According to HSE06+D3, ZrSSe [P2₁/m, No. 11] has a crystal density of 4.519 g cm⁻³, an avg. NN distance rNN of 2.591 Å, an a-axis lattice constant of 6.213 Å, a length of lattice vector b of 3.718 Å, a length of lattice vector c of 6.435 Å and a β (conventional cell) of 90.79 °. At the DFT-HSE06 level, SrInAlGe2 [P3m1] shows an average DOS within approximately ±0.2 eV of the Fermi level of 0.054 states/eV per atom, a GH of 33.13 GPa, a VRH-averaged elastic modulus E of 82.11 GPa, an elastic stiffness c11 of 114.3 GPa, an elastic stiffness c12 of 31.51 GPa and an elastic stiffness c13 of 25.03 GPa. According to MACE-MPA-0 (machine-learned potential), Ce₂O₂S [P-3m1, No. 164] (remark: without LO-TO splitting) has a top zone-centre optical mode of 338 cm^-1. According to DFT-r2SCAN, YGe₃ (yttrium germanide) [Cmcm, No. 63] (+2% axial strain along [010] at fixed cross-section) has a frequency of the lowest Γ-point optical mode (negative values denote imaginary frequencies) of 57.80 cm^-1.